Computed values

SnGeSi5C5 in Cm, +2% biaxial strain in the (001) plane
functional: DFT (PBEsol)
density of electronic states g(E) within roughly 0.4 eV on either side of the Fermi level: 0.164 states/eV per atom
ΔE vs. the undeformed cell: 7.532 meV/atom
avg. in-plane stress (+ = tension): 3.455 GPa

CSi7 in Pm
functional: DFT (PBEsol)
density of electronic states g(E) within roughly 0.4 eV on either side of the Fermi level: 0.066 states/eV per atom

stage-1 rubidium graphite, -2.25% uniaxial strain along [010]
functional: DFT (PBE)
remark: doubtful
density of electronic states g(E) within roughly 0.4 eV on either side of the Fermi level: 0.190 states/eV per atom

alpha-pentatantalum trisilicide in I4/mcm, -1% biaxial strain in the (110) plane
functional: DFT (PBE)
density of electronic states g(E) within roughly 0.4 eV on either side of the Fermi level: 0.370 states/eV per atom
ΔE vs. the undeformed cell: 4.313 meV/atom
avg. in-plane stress (+ = tension): -4.361 GPa

Sn$_{3}$Sb$_{2}$Te$_{6}$ in C2/m, +0.5% biaxial strain in the (010) plane
functional: DFT (PBE)
density of electronic states g(E) within roughly 0.4 eV on either side of the Fermi level: 0.344 states/eV per atom

SbB5P6 in Amm2
functional: optB86b-vdW
density of electronic states g(E) within roughly 0.4 eV on either side of the Fermi level: 0.283 states/eV per atom

Sn$_{5}$Li$_{13}$ in P$\bar{3}$m1, at 9 GPa
functional: AM05
density of electronic states g(E) within roughly 0.4 eV on either side of the Fermi level: 0.165 states/eV per atom

ZnSnO$_{2}$ in P4mm
functional: rev-vdW-DF2
density of electronic states g(E) within roughly 0.4 eV on either side of the Fermi level: 0.118 states/eV per atom

CsSe2O6 in Fd-3m
functional: DFT-LDA
density of electronic states g(E) within roughly 0.4 eV on either side of the Fermi level: 0.071 states/eV per atom

Al$_{6}$AgCo$_{3}$Pt$_{2}$ in P$\bar{3}$m1
functional: DFT (PBE)
density of electronic states g(E) within roughly 0.4 eV on either side of the Fermi level: 0.503 states/eV per atom
spin polarisation in the vicinity of the Fermi level: -3.94 %
maximum spin magnetic moment on a single atom: 1.000 Bohr magnetons

RuCo2Pd2Si10 in I4mm, at 12 GPa
functional: DFT (PBEsol)
density of electronic states g(E) within roughly 0.4 eV on either side of the Fermi level: 0.272 states/eV per atom

CaZrC4 in P-1, P-1 order with 50% unlike pairs
functional: DFT (PBEsol)
density of electronic states g(E) within roughly 0.4 eV on either side of the Fermi level: 0.229 states/eV per atom
energy relative to the C2/m ordering: 0.005 meV/atom

Zr$_{5}$HfN$_{6}$ in C2/m, +1.5% biaxial strain in the (010) plane, other dimensions held
functional: r2SCAN meta-GGA
density of electronic states g(E) within roughly 0.4 eV on either side of the Fermi level: 0.315 states/eV per atom
ΔE vs. the undeformed cell: 9.845 meV/atom
avg. in-plane stress (+ = tension): 8.791 GPa

Nb$_{3}$WSe$_{7}$Te in P3m1, +1.5% biaxial strain in the (0001) plane, other dimensions held
functional: vdW-DF2
remark: doubtful
density of electronic states g(E) within roughly 0.4 eV on either side of the Fermi level: 0.594 states/eV per atom

Mo$_{3}$Ag in R$\bar{3}$m
functional: r2SCAN meta-GGA
density of electronic states g(E) within roughly 0.4 eV on either side of the Fermi level: 1.109 states/eV per atom

Ta$_{2}$HfC$_{3}$ in C2/m, +3% uniaxial strain along [010], other dimensions held
functional: DFT (PBEsol)
density of electronic states g(E) within roughly 0.4 eV on either side of the Fermi level: 0.290 states/eV per atom

Zr$_{2}$HfN$_{3}$ in P2$_{1}$/m, +1.5% uniaxial strain along [100], other dimensions held
functional: DFT (PBE)
density of electronic states g(E) within roughly 0.4 eV on either side of the Fermi level: 0.318 states/eV per atom
ΔE vs. the undeformed cell: 3.542 meV/atom
σ (uniaxial, tension positive): 6.415 GPa

lautite (CuAsS) in Pnma, +1% biaxial strain in the (010) plane
functional: PBE+D3(BJ)
density of electronic states g(E) within roughly 0.4 eV on either side of the Fermi level: 0.085 states/eV per atom

VTi$_{3}$O$_{8}$ in P$\bar{4}$m2
functional: DFT (PBEsol)
remark: doubtful: the average over energy may be far from the value at the Fermi level itself, and can even change the other way
density of electronic states g(E) within roughly 0.4 eV on either side of the Fermi level: 0.241 states/eV per atom
spin polarisation in the vicinity of the Fermi level: 88.00 %

Na3W4O12 in Im-3m
functional: DFT (PBEsol)
density of electronic states g(E) within roughly 0.4 eV on either side of the Fermi level: 0.171 states/eV per atom

WTaS$_{2}$Se$_{2}$ in P3m1, -0.5% biaxial strain in the (0001) plane
functional: PBE+D3(BJ)
density of electronic states g(E) within roughly 0.4 eV on either side of the Fermi level: 0.347 states/eV per atom
ΔE vs. the undeformed cell: 0.844 meV/atom
avg. in-plane stress (+ = tension): -1.260 GPa

CuGe$_{2}$Zn$_{3}$O$_{6}$ in P4mm
functional: DFT-LDA
remark: doubtful
density of electronic states g(E) within roughly 0.4 eV on either side of the Fermi level: 0.161 states/eV per atom

Mn$_{2}$Ba$_{2}$Sb$_{2}$O in P6$_{3}$/mmc, +1% biaxial strain in the (0001) plane
functional: DFT (PBEsol)
density of electronic states g(E) within roughly 0.4 eV on either side of the Fermi level: 0.472 states/eV per atom
spin polarisation in the vicinity of the Fermi level: -44.19 %
maximum spin magnetic moment on a single atom: 4.065 Bohr magnetons
ΔE vs. the undeformed cell: 1.529 meV/atom
avg. in-plane stress (+ = tension): 1.007 GPa

WVSe$_{2}$Te$_{2}$ in P3m1, on the lattice of NbWSe2Te2
functional: PBE+D3(BJ)
density of electronic states g(E) within roughly 0.4 eV on either side of the Fermi level: 0.334 states/eV per atom
spin polarisation in the vicinity of the Fermi level: -23.27 %
maximum spin magnetic moment on a single atom: 0.823 Bohr magnetons